Calculated properties

r²SCAN+rVV10 run on Al2Ga2Zn15HgS16Cl12 (space group P-4) finished: modulus of elasticity in shear = 19 GPa, modulus of elasticity = 47 GPa
r2SCAN meta-GGA run on SnV2O7 (tin vanadium oxide) (space group Pa-3) finished: formation energy of a surface O vacancy = 3.41 eV